Computed values

With rev-vdW-DF2, we obtain for Sc(N(CH3)2)3 adsorbed on Al/Sc-terminated Al3Sc(111) a nearest-neighbour Sc_ads–Al_surf distance of 2.89 angstrom, a shortest Sc(adsorbate)–Sc(surface) bond length of 3.56 angstrom, a nearest-neighbour N_ads–Sc_surf distance of 2.29 angstrom, a scandium–nitrogen bond length in the adsorbate of 2.28 angstrom and a carbon–nitrogen bond length in the adsorbate of 1.48 angstrom.